{"formula": "Ti₁₁Mo₅N₁₅", "sg": "P4mm, no. 99", "case": "temperature: 1600", "xc": "PET-MAD, by classical dynamics", "average coefficient of linear thermal expansion between 300 K and 1600 K from MD simulations using a universal machine-learning potential [ppm/°C]": 9.6}
{"formula": "cubic NiP2", "sg": "Pa-3", "case": "temperature: 1600", "xc": "PET-MAD, by classical dynamics", "average coefficient of linear thermal expansion between 300 K and 1600 K from MD simulations using a universal machine-learning potential [ppm/°C]": 10.4}
{"formula": "K₂Ba₅Nb₈O₂₆", "sg": "C2/m, no. 12", "case": "temperature: 1600", "xc": "PET-MAD, by classical dynamics", "average coefficient of linear thermal expansion between 300 K and 1600 K from MD simulations using a universal machine-learning potential [ppm/°C]": 16.8}
{"formula": "GdHf₁₆V(CN₂)₉N₁₈", "sg": "P3, no. 143", "case": "temperature: 1600", "xc": "PET-OMat, by classical dynamics", "average coefficient of linear thermal expansion between 300 K and 1600 K from MD simulations using a universal machine-learning potential [ppm/°C]": 9.8}